First-principles data

Calculations on NaGa2Br3 (I4/mmm, tetragonal) with r2SCAN+rVV10 yield a formation energy of -0.90 eV/atom.
With r²SCAN, we obtain for Na4HgPu3S8 (R-3m, rhombohedral) a sizes of spin moments (with spin-orbit coupling, Pu) of 4.32 μB and a net spin moment (with spin-orbit coupling) of 13.54 μB per formula unit.
Calculations on Sc4C2ON (I-4m2, tetragonal) with r²SCAN yield an absorption of a small sphere in water (400 to 700 nm) of 20 μm²/μm³ and an absorption of a small sphere in water (700 to 1350 nm) of 13 μm²/μm³.
Calculations on Cs2ScW3O12 (R-3m, rhombohedral) with r²SCAN yield a nearest neighbours (W–O) of 1.87 Å, a nearest neighbours (Sc–O) of 2.09 Å and a nearest neighbours (Cs–O) of 3.20 Å.
With r2SCAN+rVV10, we obtain for C32H20B2F20P2 (P-1, triclinic) a nearest neighbours (C–H) of 1.08 Å, a nearest neighbours (C–F) of 1.33 Å, a nearest neighbours (C–C) of 1.38 Å, a nearest neighbours (C–B) of 1.62 Å and a nearest neighbours (C–P) of 1.84 Å.
Calculations on La2PtAuAl6 (P4mm) with r²SCAN yield an electrons per atom (filled shells, La 5d) of 2.3, a band centre from the Fermi level (filled shells, La 5d) of -2.12 eV, an electrons per atom (filled shells, La 4f) of 0.1, a band centre from the Fermi level (filled shells, La 4f) of -1.60 eV, an electrons per atom (filled shells, Pt 5d) of 9.0 and a band centre from the Fermi level (filled shells, Pt 5d) of -3.82 eV.
Calculations on Cs3KAu6S5 (P31m, trigonal) with r²SCAN yield a r2SCAN gap without the coupling of 2.48 eV.
With r2SCAN+rVV10, we obtain for TiF4 (Pnma, orthorhombic) an electron mass (along b) of 3.2 m_e.